First-principles data

compound; space group; theory; states at the Fermi level per eV per atom of its element (Au 5d); states at the Fermi level per eV per atom of its element (Zn 3d); states at the Fermi level per eV per atom of its element (In 5s); states at the Fermi level per eV per atom of its element (In 5p); states at the Fermi level per eV per atom of its element (Sn 5s); states at the Fermi level per eV per atom of its element (Sn 5p)
Au4 In2 Sn3 Zn1; P3m1; r2SCAN meta-GGA; 0.095; 0.005; 0.12; 0.32; 0.10; 0.40